Calculated properties

Within DD-PBE0 on HSE06 geometries, the Ag-F pair (Ag_Zn–F_O) in ZnO (charge +1, spin 1/2, about Cs symmetry, nucleus: Zn with 4 O at 1.96 to 1.98 Å, 3.53 Å from the atom with the most spin) (remark: the isotropic part lacks core polarization) is found to have an isotropic ⁶⁷Zn hyperfine coupling a of -4.68 MHz and an axial ⁶⁷Zn hyperfine coupling b (A∥ = a + 2b) of 0.92 MHz.
Within r2SCAN+rVV10, one HCl molecule in regular-density glassy SiO2 (structure created by bond switching) (at one cell's bottleneck, in a ring of 9 Si and 9 O atoms, centred 1.92 Å from the nearest atom of the undisturbed glass, closest contact H to O 2.20 Å) (remark: the glass is a bond-switching model) is found to have a length of the hop over the barrier of 6.2 Å, a largest net move of an atom of the glass in the hop over the barrier of 0.1 Å, a barrier of that single hop from its shallower side (at coarser settings) of 1.68 eV and a barrier of that single hop from its deeper side (at coarser settings) of 1.71 eV.
the gas-phase ion-pair formation e⁻ + Ti(SiH3)(NMe2)3 → Ti(NMe2)3⁺ + SiH3⁻ + e⁻ was studied in PBE0-D3(BJ)//ωB97X-D3(BJ) (remark: not checked against measurements), where its thermochemical threshold energy at 0 K equals 6.71 eV.
The etch step CCl4(g) → CCl3 (near the surface, with no covalent bond to it) + Cl (on 1 In) (CCl4 breaking its C-Cl bond) on clean InP(110) slab (A = 1.47 nm² per surface cell) was studied in RPBE//r2SCAN+rVV10 (remark: not checked against measurements), where its adsorption energy before reaction (negative if bound) equals 0.33 eV and its reaction energy (from the separated reactants to the product) equals 0.80 eV.
Within rev-vdW-DF2, the band of the Hf-Cl stretch of Cl bonded to Hf (the lower in wavenumber of 2 such; one mode per cell) at the reacting site after the step N-H* + HfCl4 → N-HfCl3* + HCl on Si(100)-(2×1), with one NH2 and one H on each dimer, and every NH2 on the same side of the row (1.2 nm² cell) (remark: the product may have lower forms) is found to have a mean length of the stretching bonds of 2.417 Å.
Within RPBE, a Si dangling bond (backed by two Si and one Ge, a centre of the Pb family) near the interface of SiO2 layer on Si0.75Ge0.25(001) strained to match silicon in-plane (0.9 Å into the Si0.75Ge0.25 from interface 1, total charge 0, reaction: Si-H + H2S → Si-SH + H2) (remark: one path at one site in one model; the products have a lower arrangement; not checked against measurements) is found to have an energy of the final state relative to the neutral passivated site alone and H2S in the gas of 1.71 eV.
Within DD-r2SCAN, the F-N pair (F_O–N_O) in sinoite (Si2N2O) (most favourable atomic arrangement for each defect charge) (remark: the supercell may bias an open shell's anisotropy; not checked against measurements) is found to have a slope of the formation energy with tensile biaxial strain in the (001) plane (charge +1, Fermi level at the valence band top) of -29 meV/% and a slope of the formation energy with tensile strain under uniaxial stress along [100] (charge +1, Fermi level at the valence band top) of 24 meV/%.
A Ga atom (bonded to 4 O; 2.41 Å from the defect) at interstitial H (charge +1; as a hydroxyl; nearest metals Ga at 2.4 Å, Zn at 2.4 Å, Ga at 2.6 Å, Ga at 3.1 Å and Ga at 3.3 Å) in amorphous Ga-Zn oxide (Ga:Zn = 2:1) was studied in r2SCAN (remark: not checked against measurements; a learned potential made the glass; without the cell's charged background, about 0.2 eV higher per unit of positive charge; with the core hole its sign may differ), where its initial-state Ga 1s binding-energy shift (relative to its element's mean in the defect-free film) equals 0.33 eV and its initial-state Ga 1s binding-energy shift (relative to the same atom without the defect) equals 0.31 eV.
Within r2SCAN+rVV10, the reaction O-H* + SiMe3(NHSiMe3) → O-SiMe3* + SiMe3(NH2) (first ligand exchange) on non-crystalline InGaZnO4 bearing 6.9 surface OH groups per nm² (lateral cell size 1.16 nm²) (remark: one patch of a glass that a learned potential made) is found to have a zero-point correction to the activation barrier (from the adsorbed state) of 0.05 eV, a zero-point correction to the transition-state energy (relative to the separated reactants) of 0.08 eV, a zero-point correction to the adsorption energy before reaction of 0.03 eV and a zero-point correction to the reaction energy (from the separated reactants to the separated products) of 0.00 eV.
Within optB88-vdW//rev-vdW-DF2, atomic Cl adsorbed on Ni/Si-terminated NiSi(111) precovered with 1.9 (EtCp) per nm² (lateral cell area: 1.54 nm²) (remark: the same calculation in rev-vdW-DF2 missed its lab check on clean surfaces) is found to have an adsorption energy (negative if bound) of -3.94 eV.
Within r2SCAN + T-matrix and Boltzmann transport, As in an interstitial position (As_i) in zinc blende BP (q = +1, without phonon-carrier scattering) (remark: this method missed its lab check on dopants that give free carriers) is found to have a threshold defect concentration (lowering the lattice thermal conductivity at 300 K by 10%) of 8.1e+17 cm⁻³ and a threshold defect concentration (lowering the lattice thermal conductivity at 300 K by 50%) of 1.6e+19 cm⁻³.
Within r2SCAN, the N-H pair (N_O–H_i) in hafnon (HfSiO4) (net charge +2 e) is found to have a Bader charge of O (one atom 3.3 Å from the defect's centre) of -1.49 e, a Bader charge of O (one atom 4.0 Å from the defect's centre) of -1.46 e and a Bader charge of O (one atom 4.1 Å from the defect's centre) of -1.47 e.
Within harmonic transition-state theory on optB88-vdW//rev-vdW-DF2, the reaction Me-amd* → CH3CNCH3* + CH3N* on Sc/Si-terminated ScSi(010) (axes c < a < b) (Me-amd: N,N'-dimethylacetamidinate) (remark: the same calculation in rev-vdW-DF2 missed its lab check on barriers; the surface itself rearranges; the barrier may be too low, as DFT didn't follow the whole path) is found to have a log10 of the forward rate constant in s⁻¹ (200 °C) of -3.2, a log10 of the forward rate constant in s⁻¹ (300 °C) of -0.5, a log10 of the forward rate constant in s⁻¹ (400 °C) of 1.5 and a log10 of the backward rate constant in s⁻¹ (300 °C, per site at unit coverages) of 4.5.
an unsupported 7-cation-layer HfO2 (100) slab cleaved from the antipolar Pbca phase (10.0 x 5.2 x 5.0 Å reference cell for hkl, uncovered surfaces) was studied in HSE06 on r2SCAN+rVV10 geometries (remark: not checked against measurements), where its magnitude of the difference between its faces' vacuum levels equals 0.18 eV.
A Zn atom (bonded to 4 O; 3.41 Å from the defect) at an O vacancy (charge +2; the missing O was bonded to 2 Ga and 1 Zn; nearest metals Ga at 1.6 Å, Ga at 2.0 Å, Zn at 2.0 Å, Zn at 3.0 Å and Zn at 3.4 Å) in amorphous Ga-Zn mixed oxide with a molar Ga-to-Zn ratio of 1:1 was studied in r2SCAN (remark: not checked against measurements; a learned potential made the glass; includes a lasting rearrangement of the glass; without the cell's charged background, about 0.2 eV higher per unit of positive charge; with the core hole its sign may differ), where its initial-state Zn 1s binding-energy shift (relative to its element's mean in the defect-free film) equals -0.05 eV and its initial-state Zn 1s binding-energy shift (relative to the same atom without the defect) equals -0.29 eV.
a free-standing (101) slab of tetragonal (P42/nmc) HfO2 with 6 cation layers (indexed on a 3.6 × 3.6 × 5.2 Å cell, clean surfaces, 1 Zr substituting for Hf per 45 Å² cell, dopants in the surface cation layer) was studied in r2SCAN+rVV10 (remark: not checked against measurements; the doped film is only metastable), where its mean change on doping in the bond vectors of cation layer 1 (counted from the face near the dopants) equals 0.03 Å, its mean change on doping in the bond vectors of cation layer 2 (counted from the face near the dopants) equals 0.01 Å, its mean change on doping in the bond vectors of cation layer 3 (counted from the face near the dopants) equals 0.01 Å, its mean change on doping in the bond vectors of cation layer 4 (counted from the face near the dopants) equals 0.00 Å, its mean change on doping in the bond vectors of cation layer 5 (counted from the face near the dopants) equals 0.00 Å and its mean change on doping in the bond vectors of cation layer 6 (counted from the face near the dopants) equals 0.00 Å.
the surface reaction SiHCl3* → SiCl3* + H* over PtSi(011), Si-terminated, axes b < a < c, with a preadsorbed F density of 5.1 per nm² (lateral cell area: 1.58 nm²) was studied in harmonic transition-state theory on RPBE//rev-vdW-DF2 (remark: may be too fast, as any rise to the separated fragments isn't counted; the reactant is unbound in this method, so this means little), where its log10 of the forward rate constant in s⁻¹ (200 °C) equals -1.7, its log10 of the forward rate constant in s⁻¹ (300 °C) equals 0.7 and its log10 of the forward rate constant in s⁻¹ (400 °C) equals 2.3.
Within RPBE//rev-vdW-DF2, the reaction Mo(CH2CHCH2)Cp(CO)2* → MoCp(CO)2* + CH2CHCH2* on Mo(111) (remark: the barrier may be far too high, as the path may not begin at the reactant's lowest pose) is found to have an activation barrier from the adsorbed reactant of 1.05 eV.
Within HSE06 ΔSCF on r2SCAN+rVV10 geometries, a Cl atom (bonded to Hf; accepting an H bond from O) of intact adsorbed HfCl4 on hydroxylated (0001) surface of hexagonal La2O3 with 10.0 OH groups per nm² (adsorbed at an areal density of 0.83/nm²) (remark: its lab check passed, but had no case like this; one of several forms of this termination; the surface is metastable, as it has a lower form; a bond of the surface opens; a little less sure, as it converged slowly) is found to have a core-level Cl 2p3/2 binding energy (from the vacuum level of the adsorbate-free surface, calibrated to one measured line) of 202.33 eV.
Within r2SCAN+rVV10, the band of the C-C stretch of CH3 bonded to C (mixed with the bend of OH bonded to two Al; twist of CH2 bonded to C and Ru; the higher in wavenumber of 2 such; one mode per cell) at the reacting site after the step Ru(dmbd)(CO)3 → Ru(dmbd)(CO)2* + CO (dmbd = 2,3-dimethylbutadiene) on hydroxylated α-Al2O3(0001), with 15.3 bridging OH per nm² (1.4 nm² cell) (remark: the product may have lower forms) is found to have a mean length of the stretching bonds of 1.499 Å, a Cartesian force constant between the bond's two atoms (along the bond) of 20.6 eV/Å² and a share of the named motion in the band of 27 %.
An O atom (bonded to 1 In and 2 Ga at 1.86 to 2.03 Å) in amorphous In-Ga oxide (In:Ga = 1:1) (defect-free, quenched sample 8) was studied in HSE06 on r2SCAN geometries (remark: such values missed their lab check; a learned potential made the glass), where its quadrupole coupling C_Q of ¹⁷O equals 4.38 MHz.
Within DD-PBE0, an O vacancy occupied by a single H atom in amorphous In-W-Zn-O (In:W:Zn = 3:1:2) (remark: a learned potential made the glass; not checked against measurements) is found to have a standard deviation over sites of the lowest single-hop barrier (charge +1, from H on metal to a hydroxyl) of 0.22 eV and a standard deviation over sites of the lowest single-hop barrier (charge +1, H moves among the metals) of 0.39 eV.
Within RPBE//rev-vdW-DF2, the reaction SiH3* → SiH2* + H* on Ru/Si-terminated CsCl-type RuSi(110) precovered with 14.4 Si per nm² (0.97 nm² cell) (remark: the barrier may be too high, as the path starts above the reactants' lowest state) is found to have an energy of the transition state less that on the clean surface, both relative to the gas of 1.10 eV.
P at a vacancy trap on the Ta sublattice of TaSi2 in P6222, #180 (P with 7 Si and 2 Ta neighbors) was studied in r2SCAN (remark: rough, from a coarse k-mesh), where its relaxation volume equals 2.4 Å³.